Simulation summary

Measurements on unstrained CdTe (zincblende, F-43m) find an electron mass of 0.1 m_e (300 K).
Q: What does LDA give for wurtzite cadmium(II) telluride [P6$_{3}$mc] (under biaxial strain of -3% in the (0001) plane, other dimensions fixed)?
A: The m$_{e}$* is 0.07 m_e.

Q: What does PBE give for Pb2HfTiO6 [P4mm] (remark: doubtful)?
A: The m$_{e}$* is 0.97 m_e.